crystal, case, theory, remark, molecular adsorption energy (negative if bound) [eV]
amorphous SiO2 with 4.1 OH per nm², "tetrakis(ethylmethylamido)hafnium adsorbed on a full inhibitor layer of bis(dimethylamino)dimethylsilane (bound by SiMe2(NMe2)2 + H* → SiC4H12N* + C2H7N; 2.1 per nm²), 1.45 nm² cell", ωB97M-V//r²SCAN+rVV10, not checked against measurements; one patch of a glass that a learned potential made; the slab has a lower form, -0.89